First-principles data

Mo2OsTe4 in P-1; DFT (PBEsol); formation energy -0.24 eV per atom
CaGaPt2Sn in P4/nmm; MACE-MPA-0 (machine-learned potential); formation energy -0.79 eV per atom